Cu2I4Mn in P-42m; r2SCAN+U+rVV10; mean Bader charge on copper atoms 0.38 e; mean Bader charge on manganese atoms 1.15 e; mean Bader charge on iodine atoms -0.48 e
Na3Er3ThTe8 in R-3m; HSE06 (remark: 4f levels left out); calculated energy gap 1.77 eV
Pd4Te in Fdd2; r2SCAN; interband ε_2 averaged over 800–2500 nm 45
In3Rh2 in P-3m1; r2SCAN; average QTAIM atomic volume of Rh 19.7 Å3; average QTAIM atomic volume of In 18.8 Å3
Ba2F6OOs in Cc; r2SCAN shifted to the HSE06 gap; direct absorption onset at α = 10 μm⁻¹ 2.45 eV; direct contribution to the absorption coefficient at 589 nm 0.00 per μm; ideal PCE at 0.5 μm absorber thickness (direct transitions only) 13.4 %
BaBr5Rb2Tl in Cmc2_1; r2SCAN+rVV10; cell volume per atom 40.1 Å³ per atom
AlHf2Ir3 in P6_3/mmc, iridium-193 Mössbauer spectra; r2SCAN; isomer shift at Ir nuclei with respect to a metallic Ir absorber 0.71 mm/s
CeO2Sb2UZn2 in P4mm; HSE06; calculated direct band gap 0.74 eV
AgAu4Pd2Pt in P4/mmm; r2SCAN; per-atom electron population of the occupied Au(5d) states 9.7; E_F-referenced center of mass of the occupied Au 5d partial DOS -4.12 eV
La2Mn3O9Sr in P-3c1; r2SCAN+U; nearest-neighbour Mn–O distance 1.95 angstrom; nearest-neighbour La–O distance 2.48 angstrom; nearest-neighbour Sr–O distance 2.55 angstrom
Tl2FeSbO6 in P1; r2SCAN+U; nearest-neighbour Sb–O distance 1.98 angstrom; nearest-neighbour Fe–O distance 2.05 angstrom; nearest-neighbour Tl–O distance 2.21 angstrom
C16H16N4O in P-1; r2SCAN+rVV10; per-atom electron population of the occupied N(2p) states 3.4; occupied N 2p band centre relative to the VBM -5.45 eV